First-principles data

Crystal & Space group & Functional & Result \\
\hline
lithium rhenium nitride LiReN$_{2}$ & P6$_{3}$/mmc & HSE & calculated least direct gap 2.93 eV \\
AlCrWO6 & P42nm & r2SCAN+U & density 6.62 g/cm³; energy above competing phases 2 meV/atom \\